r²SCAN predicts that defect complex of an oxygen vacancy and an added chlorine atom near the a-HfO2/a-In2O3 heterointerface (z = 0.6 Å into amorphous In2O3, with z = 0 at interface 1) (remark: one site in one model; shallow levels aren't counted) has a stable charge across the gap of amorphous In2O3 of 1 e.